Formula & Space group & Method & V/N [Å³ per atom] \\
\hline
ScGaO3 & C2/m & HSEsol & 12 \\
PtICl & P$\bar{1}$, triclinic & r²SCAN+rVV10 & 29 \\